DFT results

Formula, Symmetry, Theory, E_f [eV atom⁻¹]
Nb₅Pd₄P₄, "I4/m, #87", DFT (r2SCAN), -0.8